Pb₄SSe₂Te (P4/mmm), (001) in-plane biaxial strain of +1%, no out-of-plane cell relaxation by PET-MAD-S 1.6 (machine-learned potential) -> strain energy per atom 2.234 meV/atom, average of the two in-plane principal stresses (tension taken as positive) 1.147 GPa
C₄Si₃Ti (P3m1), +2.4% [0001] uniaxial strain by GFN1-xTB (tight binding) -> strain energy per atom 5.937 meV/atom, tension-positive uniaxial stress 7.003 GPa
GaTaO4 (Cmmm), +3% uniaxial strain along [010] by MS2 -> strain energy per atom 6.234 meV/atom, tension-positive uniaxial stress 5.352 GPa
BaCaIn₂O₂Sr₄ (I4/mmm), +2.25% [001]/[100] shear strain by MACE-MPA-0 (machine-learned potential) -> strain energy per atom 1.494 meV/atom, shear component of the stress tensor 0.741 GPa
AlGa₃P₄ (P4̄m2), +1.5% biaxial strain parallel to (001) by DFT (PBEsol) -> strain energy per atom 3.519 meV/atom, average of the two in-plane principal stresses (tension taken as positive) 1.961 GPa
AcCsSeTe (R3m), +1% [112̄0] uniaxial strain by DFT (PBEsol) -> strain energy per atom 0.463 meV/atom, tension-positive uniaxial stress 0.363 GPa
A-type Y2O3 (P-3m1), +2.4% biaxial strain in the (0001) plane by mBEEF -> strain energy per atom 13.44 meV/atom, average of the two in-plane principal stresses (tension taken as positive) 6.428 GPa
BaO₃Sb (R3̄), -2.25% biaxial strain parallel to (112̄0) by DFT (r2SCAN) -> strain energy per atom 10.65 meV/atom, average of the two in-plane principal stresses (tension taken as positive) -5.263 GPa
half-Heusler AsLiZn, -2% [110] uniaxial strain by DFT (r2SCAN) -> strain energy per atom 2.644 meV/atom, tension-positive uniaxial stress -2.429 GPa
BrCl₃Fr₆H₂ (Cm), +3% biaxial strain parallel to (100) by r²SCAN+SOC -> strain energy per atom 2.909 meV/atom, average of the two in-plane principal stresses (tension taken as positive) 0.351 GPa
alpha-B (R-3m), -2.4% biaxial strain in the (0001) plane by DFT-LDA -> strain energy per atom 16.21 meV/atom, average of the two in-plane principal stresses (tension taken as positive) -16.03 GPa
CdMgSTe (Pmm2), -2.25% biaxial strain parallel to (100) by DFT-LDA -> strain energy per atom 6.734 meV/atom, average of the two in-plane principal stresses (tension taken as positive) -1.682 GPa
cubic S₂Ti, (110) in-plane biaxial strain of -2.25%, no out-of-plane cell relaxation by DFT (r2SCAN) -> strain energy per atom 8.708 meV/atom, average of the two in-plane principal stresses (tension taken as positive) -3.333 GPa
BaAg2SiSe4 (I-42m), +1.5% biaxial strain in the (001) plane, other dimensions held by DFT (r2SCAN) -> strain energy per atom 4.472 meV/atom, average of the two in-plane principal stresses (tension taken as positive) 1.741 GPa
Na2Pd3O4 (Immm), +2% uniaxial strain along [001], other dimensions held by r²SCAN+D3(BJ) -> strain energy per atom 1.920 meV/atom, tension-positive uniaxial stress 2.491 GPa
Cu₂O₃Si (Cmc2₁), -0.8% biaxial strain parallel to (100) by PET-MAD-S 1.6+D3(BJ) (machine-learned potential) -> strain energy per atom 0.807 meV/atom, average of the two in-plane principal stresses (tension taken as positive) -0.843 GPa